Calculated properties

When an O atom (bonded to 2 In and 2 Ga; 3.59 Å from the defect) at interstitial H (charge -1; as H on metal; nearest metals Ga at 1.7 Å, Zn at 1.9 Å, Ga at 2.4 Å, Ga at 2.6 Å and Ga at 3.2 Å) in amorphous InGaZnO4 (cooled at 3 K/ps) is calculated with HSE06 on r2SCAN geometries (remark: such values missed their lab check; a learned potential made the glass; usually not the lowest form at this charge), the ¹⁷O C_Q is -3.75 MHz. We ran LAK on r2SCAN geometries on an O atom (bonded to 1 Ga and 3 Zn; 3.60 Å from the defect) at interstitial H (charge +1; as a hydroxyl; nearest metals Zn at 2.4 Å, Zn at 2.4 Å, Zn at 2.5 Å, Ga at 2.6 Å and Ga at 2.7 Å) in amorphous Ga-Zn oxide (Ga:Zn = 1:1) (remark: such values missed their lab check; a learned potential made the glass; includes a lasting rearrangement of the glass) and found that its ¹⁷O C_Q is 1.65 MHz. When an O atom (of a hydroxyl; neighbours In at 2.17 Å (which has 6 O), In at 2.37 Å (6 O), In at 2.45 Å (5 O); H at 0.976 Å; 0.98 Å from the defect) at an O vacancy holding two H (charge +2; as one H on metal and a hydroxyl; the missing O was bonded to 4 In; nearest metals In at 2.0 Å, In at 2.3 Å, In at 2.4 Å, In at 3.0 Å and In at 3.7 Å) in amorphous In2O3 is calculated with r2SCAN (remark: such values missed their lab check; a learned potential made the glass), the ¹⁷O C_Q is -5.39 MHz and the electric-field-gradient (EFG) asymmetry η is 0.31. When an O atom (bonded to 3 Ga; 3.08 Å from the defect) at interstitial H (charge -1; as H on metal; nearest metals Ga at 1.6 Å, Ga at 2.4 Å, Ga at 2.9 Å, Ga at 3.0 Å and Zn at 3.1 Å) in amorphous gallium zinc oxide with an atomic Ga:Zn ratio of 5:1 is calculated with r2SCAN (remark: such values missed their lab check; a learned potential made the glass; usually not the lowest form at this charge), the ¹⁷O C_Q is 3.50 MHz and the electric-field-gradient (EFG) asymmetry η is 0.29.